DFT results

## Rb2UNbO6 (space group Fm-3m)
r2SCAN+U results
NN Nb–O separation: 2.01 angstrom
NN U–O separation: 2.18 angstrom
NN Rb–O separation: 2.96 angstrom

## Eu6In2NH (space group Fm-3m)
r2SCAN+rVV10 results
NN Eu–N separation: 2.45 angstrom
NN Eu–H separation: 2.61 angstrom
NN Eu–In separation: 3.58 angstrom

## Ti2Pt4Zn3 (space group C2/m)
r2SCAN results
Zn–Zn nearest-neighbor distance: 2.52 angstrom
NN Pt–Zn separation: 2.63 angstrom
NN Ti–Pt separation: 2.66 angstrom

## Ce4SbTe3 (space group I4/mmm)
r2SCAN+rVV10 results
NN Ce–Sb separation: 3.18 angstrom
NN Ce–Te separation: 3.21 angstrom

## Cs2MnI6 (space group Fm-3m)
r2SCAN+U+rVV10 results
NN Mn–I separation: 2.77 angstrom
NN Cs–I separation: 4.00 angstrom

## Na3MgIr2O6 (space group C2/m)
r2SCAN results
NN Ir–O separation: 2.05 angstrom
NN Mg–O separation: 2.08 angstrom
NN Na–O separation: 2.31 angstrom

## InIrSe3 (space group R-3)
r2SCAN results
NN Ir–Se separation: 2.50 angstrom
NN In–Se separation: 2.67 angstrom

## La2Rh2Pd4B (space group P4/mmm)
r2SCAN results
NN Rh–B separation: 2.14 angstrom
NN Pd–B separation: 2.17 angstrom
Pd–Pd nearest-neighbor distance: 2.93 angstrom
NN La–Pd separation: 2.98 angstrom

## TaVO4 (space group Cmmm)
r2SCAN+U results
NN Ta–O separation: 1.96 angstrom
NN V–O separation: 2.01 angstrom

## Na2SrThTe4 (space group P2/m)
r2SCAN+rVV10 results
NN Th–Te separation: 3.11 angstrom
NN Na–Te separation: 3.17 angstrom
NN Sr–Te separation: 3.28 angstrom

## SrCeSiO5 (space group C2/c)
r2SCAN results
NN Si–O separation: 1.65 angstrom
NN Ce–O separation: 2.10 angstrom
NN Sr–O separation: 2.40 angstrom

## Fr3MnBr5 (space group I4/mcm)
r2SCAN+U+rVV10 results
NN Mn–Br separation: 2.50 angstrom
NN Fr–Br separation: 3.61 angstrom

## KAg3TiS4 (space group P-43m)
r2SCAN+rVV10 results
NN Ti–S separation: 2.29 angstrom
NN Ag–S separation: 2.55 angstrom
NN K–S separation: 3.01 angstrom

## Ca4AlSn3 (space group I4/mcm)
r2SCAN results
NN Al–Sn separation: 2.92 angstrom
Sn–Sn nearest-neighbor distance: 3.01 angstrom
NN Ca–Sn separation: 3.18 angstrom

## Hf4GeAs3 (space group P-3m1)
r2SCAN results
NN Hf–As separation: 2.65 angstrom
NN Hf–Ge separation: 2.66 angstrom

## C17H12Cl2FeO (space group P-1)
r2SCAN+rVV10 results
NN H–C separation: 1.08 angstrom
NN C–O separation: 1.23 angstrom
C–C nearest-neighbor distance: 1.38 angstrom
NN C–Cl separation: 1.72 angstrom
NN Fe–C separation: 2.02 angstrom

## Ca2PdZn2 (space group C2/c)
r2SCAN results
NN Pd–Zn separation: 2.56 angstrom
NN Ca–Zn separation: 3.07 angstrom

## TaRhCu (space group Ama2)
r2SCAN results
NN Ta–Rh separation: 2.62 angstrom
NN Ta–Cu separation: 2.67 angstrom

## Ca2Pd3Au4 (space group Fmmm)
r2SCAN results
Pd–Pd nearest-neighbor distance: 2.67 angstrom
Au–Au nearest-neighbor distance: 2.74 angstrom
NN Ca–Au separation: 3.11 angstrom

## ZrCoGe2 (space group P4/nmm)
r2SCAN results
NN Co–Ge separation: 2.36 angstrom
Ge–Ge nearest-neighbor distance: 2.68 angstrom
NN Zr–Ge separation: 2.83 angstrom

## CaMgPtIn (space group Amm2)
r2SCAN results
NN Mg–Pt separation: 2.74 angstrom
NN Pt–In separation: 2.80 angstrom
NN Ca–Pt separation: 2.93 angstrom

## Fe2Ni8Pd (space group C2/m)
r2SCAN results
NN Fe–Ni separation: 2.43 angstrom
Ni–Ni nearest-neighbor distance: 2.44 angstrom
NN Ni–Pd separation: 2.53 angstrom

## Li2YNpF8 (space group I-4)
r2SCAN results
NN Li–F separation: 1.89 angstrom
NN Y–F separation: 2.25 angstrom
NN Np–F separation: 2.37 angstrom

## La2Cd2AsPO2 (space group P4mm)
r2SCAN results
NN La–O separation: 2.40 angstrom
NN Cd–P separation: 2.69 angstrom
NN Cd–As separation: 2.75 angstrom

## Ra2UO3N (space group Immm)
r2SCAN results
NN U–N separation: 2.17 angstrom
NN U–O separation: 2.19 angstrom
NN Ra–O separation: 2.76 angstrom

## Ba5Ag2AuO (space group Cmc21)
r2SCAN results
NN Ba–O separation: 2.42 angstrom
NN Ba–Au separation: 3.21 angstrom
NN Ba–Ag separation: 3.48 angstrom

## ScZrFeIr (space group F-43m)
r2SCAN results
NN Sc–Ir separation: 2.78 angstrom
NN Zr–Fe separation: 2.78 angstrom

## PdPt2Te4 (space group C2/m)
r2SCAN results
NN Pt–Te separation: 2.70 angstrom
NN Pd–Te separation: 2.79 angstrom

## Fe6NiPt (space group Cmmm)
r2SCAN results
NN Fe–Ni separation: 2.47 angstrom
Fe–Fe nearest-neighbor distance: 2.48 angstrom
NN Fe–Pt separation: 2.53 angstrom

## Li3Cu2FeO6 (space group C2/m)
r2SCAN+U results
NN Cu–O separation: 1.99 angstrom
NN Fe–O separation: 2.02 angstrom
NN Li–O separation: 2.04 angstrom

## Bi2CdCoO6 (space group P1)
r2SCAN+U results
NN Co–O separation: 2.08 angstrom
NN Bi–O separation: 2.11 angstrom
NN Cd–O separation: 2.22 angstrom

## CuHTe (space group P-1)
r2SCAN+rVV10 results
H–H nearest-neighbor distance: 0.75 angstrom
NN Cu–Te separation: 2.59 angstrom